Computed values

crystal; symmetry; system; theory; remark; result; experiment
Pt8Ni2ZnHg; No. 139; -; optB88-vdW; doubtful: it includes the strain energy of another functional's geometry; formation energy -0.08 eV per atom; -
HfFe5; No. 216; uniaxial strain ε = +2.4% along [110]; LDA; -; net magnetic moment 1.72 μB per atom; -
Ruddlesden-Popper Ba2SnO4; I4/mmm; -; SOGGA11-X; -; theoretical band gap 6.39 eV; -
RbLiTeCl6; No. 149; -; HSE06; -; mean electron effective mass 1.65 electron masses; -
Mg3Zn3S4Te2; No. 156; -; MS0; -; volume 24.3 Å³ per atom; -
SnCd2Hg2Se5; No. 119; -; r2SCAN+SOC; doubtful: the gap is so narrow that the bands may be crossed or inverted; theoretical band gap 0.14 eV; -
HgGa2Se2; No. 166; -; PET-OMat-S (machine-learned potential); doubtful: it relaxed to a cell whose proportions differ from the given one's by over 8%; "shear modulus (Hill average) 6.52 GPa; Young's modulus (Hill average) 16.24 GPa; Poisson's ratio (Hill average) 0.245"; -
FrRb2Ag3Sb2; R-3m; -; PET-MAD-S 1.6 (machine-learned potential); -; "shear modulus (Hill average) 8.66 GPa; Young's modulus (Hill average) 22.57 GPa; elastic constant C11 29.64 GPa; elastic constant C12 13.39 GPa; elastic constant C13 13.61 GPa; elastic constant C33 31.27 GPa"; -
BaRuAs; No. 129; +1% isotropic strain within the (001) plane; SCAN; -; density of states within about 0.2 eV of the Fermi level 0.595 states/eV per atom; -
Sn2Ge3Si3; No. 35; -; SG4; -; density of states within about 0.2 eV of the Fermi level 0.031 states/eV per atom; -
TiPtAl2; No. 123; -; HSEsol; -; theoretical band gap 0.00 eV; -
BeSeO4; No. 82; -; PBEsol; -; bulk modulus 30 GPa; -
rock-salt HfC; Fm-3m; +1.5% uniaxial strain along [110], other dimensions held; rVV10; -; "density of states within about 0.2 eV of the Fermi level 0.143 states/eV per atom; Drude plasma energy (mean over directions) 3.498 eV; resistivity times mean free path, ρλ (mean over directions) 27.61 10⁻¹⁶ Ω m²; energy relative to the unstrained cell 3.975 meV/atom; uniaxial stress, positive in tension 6.707 GPa"; -
Al3Ga; Pm-3m; -; optPBE-vdW; -; volume 17.2 Å³ per atom; -
Ba2SrIn2; No. 164; -; LDA (VWN); -; density of states within about 0.2 eV of the Fermi level 0.794 states/eV per atom; -
1T-HfSe2; -; uniaxial strain ε = -1.6% along [1-100]; LDA; -; theoretical band gap 0.00 eV; HfSe2 (P-3m1): band gap 1.13 eV (n-type)